Calculated properties

DFT (r2SCAN) predicts that Zr₂MnNi₃ (P6₃/mmc) has an atomic volume of 14.4 Å3/atom.

r²SCAN+U+rVV10 gives TlMoH₂Cl₈ (P1̄) an atomic volume of 22.8 Å3/atom.

DFT (r2SCAN) gives Y₂Ge (P6̄2m) an atomic volume of 25.9 Å3/atom.

DFT (r2SCAN) predicts that PdAuSe₄ (C2/m) has an atomic volume of 20.9 Å3/atom.